Simulation summary

Calculations on Mg1 Si4 Sr7 (space group P-43m, #215) with HSE06 hybrid DFT (remark: doubtful: it includes the strain energy of another functional's geometry) yield an excess enthalpy over a mechanical mixture of Fm-3m Mg2Si and Fm-3m Sr2Si of 48.50 meV/atom.